Calculated properties

Crystal, Space group, System, Functional, Remark, Result
intermetallic Sr4ZnAl, "P4/mmm, tetragonal", lattice parameters set to Ca4ZnAl values, PBEsol, -, directionally averaged bare plasma frequency 2.972 eV; basal-plane Drude plasma energy ħω_p 3.420 eV; c-axis Drude plasma frequency 1.762 eV; ⟨ρλ⟩ (orientational average) 25.72 10⁻¹⁶ Ω m²; ρ0λ within the basal plane 19.50 10⁻¹⁶ Ω m²; out-of-plane (c-axis) ρλ product 71.09 10⁻¹⁶ Ω m²
intermetallic ZrIr2In, "I4/mmm, tetragonal", -, r2SCAN, doubtful, directionally averaged bare plasma frequency 5.245 eV; basal-plane Drude plasma energy ħω_p 2.265 eV; ⟨ρλ⟩ (orientational average) 15.83 10⁻¹⁶ Ω m²; ρ0λ within the basal plane 74.58 10⁻¹⁶ Ω m²
BaCuAlSi2 (barium copper aluminum silicide), "I-4m2, tetragonal", -, PBEsol, doubtful: two programs disagree under PBEsol, directionally averaged bare plasma frequency 3.278 eV
intermetallic ZrNiSn, "P63mc, hexagonal", -, PBEsol, doubtful, directionally averaged bare plasma frequency 1.656 eV; c-axis Drude plasma frequency 1.291 eV; out-of-plane (c-axis) ρλ product 70.28 10⁻¹⁶ Ω m²